Calculated properties

We ran r²SCAN on Ti3Nb3Sn2 (R32, #155) and found that its enthalpy of formation is -0.28 eV per atom.
We ran HSE on potassium hexaiodotellurate (P21/c, #14) and found that its calculated direct gap E_g^dir is 2.43 eV.